First-principles data

formula & space group & theory & result \\
\hline
Sr$_{3}$Pd$_{2}$Bi$_{4}$ & C2/m & r2SCAN+rVV10 & palladium electric field gradient (V$_{zz}$) -7.53 ×10²¹ V/m²; electric field gradient asymmetry η at the palladium nucleus 0.53; Pd quadrupolar coupling magnitude 120 MHz; highest-frequency Pd NQR line 34.3 MHz \\
RbRe$_{2}$O$_{2}$F$_{9}$ & P2/c & r2SCAN+rVV10 shifted to the HSE06 gap & direct absorption edge (α = 1 μm⁻¹) 3.26 eV; calculated offset of the absorption onset above the band gap 0.13 eV; direct absorption edge (α = 10 μm⁻¹) 6.73 eV; coefficient of direct absorption for 589 nm light 0.00 per μm; η$_{max}$ of an ideal 0.5 μm thick solar cell (direct transitions only) 1.4 % \\
La2Pt4ZnSb3 & P-4m2 & DFT-r2SCAN & interband ε$_{2}$ averaged over 800–2500 nm 26 \\
TaC$_{2}$H$_{6}$SeCl$_{5}$ & Cmc2$_{1}$ & r2SCAN+rVV10 & calculated minimum vertical band gap in the presence of SOC 2.39 eV \\